First-principles data

[PET-MAD-S 1.6 (machine-learned potential)] cubic ZrNbW4 (F-43m, No. 216), Hf_{Zr}, 1 in 4: substitution energy = -0.13 eV